Q: What does LC-ωPBE give for the Ge3≡Ge• center near the Ge(001)/nitrided GeO2 interface (0.9 Å into the Ge from interface 1, total charge 0, reaction: Ge• + H2 → Ge-H + H) (remark: one path at one site in one model; not checked against measurements)?
A: The ΔE_rxn (separated reactants → separated products) is 1.23 eV.

Task: estimate the r²SCAN+rVV10 result for a germanium dangling bond back-bonded to three germanium atoms near the interface of SiO2 with Ge(001) (0.7 Å into the Ge from interface 1, total charge 0, reaction: Ge• + HF → Ge-F + H) (remark: one path at one site in one model; an end point may not be fully relaxed; not checked against measurements).
Answer: ΔE_rxn (separated reactants → separated products) 1.22 eV